First-principles data

With DFT (PBEsol), we obtain for ordered Sn$_{0.5}$Ge$_{0.4}$Si$_{0.1}$ (space group Imm2) a volume per atom of 28 A^3/atom. Calculations on Ni$_{2}$InSb (space group P$\bar{6}$m2) with HSE06 hybrid DFT yield a mean density of states in a window of roughly ±0.2 eV centred on E$_{F}$ of 0.389 states/eV per atom and an average Fermi velocity of 8.665 10⁵ m/s.